We ran PET-MAD-S 1.6 (machine-learned potential) on Y3InN2 in P63/mmc (under an applied pressure of 16 GPa) and found that its mean atomic volume is 17 Å3/atom. When AgCuBi in I4/mmm is calculated with r²SCAN, the calculated density is 10.44 g/cm3, the mean distance to the closest neighbouring atom is 2.740 Å, the unit cell dimension a is 4.320 Å, the c lattice constant is 12.97 Å and the average Bi-site bond length (9 nearest neighbors) is 2.981 Å. We ran TM on Hf3Ti3CoSeS in P-6 (+1.6% biaxial strain in the (0001) plane) and found that its DOS near E_F (about ±0.2 eV) is 0.607 states/eV per atom. When Ca6SO2F6 in P-31m is calculated with SevenNet-l3i5+D3(BJ) (machine-learned potential), the VRH shear modulus G is 41.60 GPa, the Young's modulus (Voigt–Reuss–Hill average) is 105.1 GPa, the c11 is 129.4 GPa, the c12 is 54.81 GPa, the c13 is 47.01 GPa and the c33 is 113.2 GPa. When Mo2GaC MAX phase in P63/mmc (-2.4% [0001] uniaxial strain) is calculated with MS0, the mean atomic volume is 13 Å3/atom. When ordered HgSe0.8Te0.2 in P3m1 (-1% [0001] uniaxial strain) is calculated with Stillinger-Weber (force field), the elastic strain energy is 0.510 meV per atom and the σ (uniaxial, tension positive) is -0.553 GPa. We ran r²SCAN+rVV10 on HfZrTaO6 in I4mm (remark: doubtful: it includes the strain energy of another functional's geometry) and found that its ΔH_f is -3.4 eV atom⁻¹. When Nb3V3Fe2 in Fmmm (ordered Fmmm structure with 50% unlike-atom pairs) is calculated with RPA@r²SCAN, the ΔH_f is 0.0 eV atom⁻¹. We ran r²SCAN on In5P2Sb3 in Immm and found that its mean atomic volume is 25 Å3/atom. We ran r²SCAN+rVV10 on CaOsPtSi2 in I-4m2 and found that its DOS near E_F (about ±0.2 eV) is 0.282 states/eV per atom. We ran r²SCAN on Ca2Ge4Se3S3 in P2/m (remark: without LO-TO splitting) and found that its maximum zone-center phonon frequency (no LO-TO splitting) is 256 1/cm. When V3Mn4Si in Pmmm is calculated with MACE-MPA-0 (machine-learned potential), the bulk modulus is 228 GPa. We ran MS0 on Fe2Sn in P-3m1 (FM) and found that its magnetic moment per atom is 1.5 Bohr magnetons per atom. We ran SCAN+rVV10 on NaBaTiBiO6 in F-43m (+1% biaxial strain in the (001) plane, other dimensions held) and found that its calculated lowest direct band-gap energy E_dir is 0.994 eV. When In3Te2S2 in C2/m is calculated with r²SCAN, the calculated density is 5.871 g/cm3, the mean distance to the closest neighbouring atom is 2.745 Å, the unit cell dimension a is 13.26 Å, the length of lattice vector b is 4.023 Å, the c lattice constant is 7.101 Å and the angle between the a and c axes of the conventional cell is 97.35 deg. In the lab, N2 (solid) at ambient pressure shows a refractive index of 1.22 (at 488 nm, 60 K). We ran r²SCAN+rVV10 on N in P63/mmc (under an applied pressure of 1.5 GPa) and found that its strong-absorption edge at α = 10 × 10⁴ cm⁻¹ is 8.072 eV, its optical reflectance for 589 nm light is 3.382 %, its refractive index n (λ = 589 nm) is 1.451, its imaginary refractive index (589 nm) is 0.000, its refractive index n (λ = 193 nm) is 1.599 and its imaginary refractive index (193 nm) is 0.000.